We ran DFT (r2SCAN) on tetragonal CaTiV$_2$O$_8$ (#119) and found that its computed E$_{gap}$ is 2.0 eV. We ran vdW-DF-C09 on rhombohedral NaLuPo$_2$ (#166) (+0.8% uniaxial strain parallel to [11$\bar{2}$0]) and found that its energy relative to the unstrained structure is 0.368 meV/atom and its longitudinal stress in uniaxial tension (+) or compression (−) is 0.420 GPa. When tetragonal YScIn$_2$N$_4$ (#123) is calculated with hybrid DFT (HSE06), the computed lowest direct bandgap is 1.187 eV. When orthorhombic ordered In$_{0.2}$Ga$_{0.2}$Al$_{0.6}$Sb (#44) is calculated with DFT (LDA), the average electron effective mass is 0.04 m₀.